Simulation summary

tetragonal Sr$_2$CrO$_3$Cl [P4/nmm, No. 129] by r2SCAN+U -> average chromium spin moment with its induced spin polarisation included 3 Bohr magnetons
monoclinic Th$_2$CBr$_3$ [C2/m, No. 12] by HSE06 hybrid DFT -> computed smallest direct band-gap energy E$_g$,dir 0.84 eV, computed band gap with SOC 0.27 eV, computed minimum vertical band gap in the presence of SOC 0.82 eV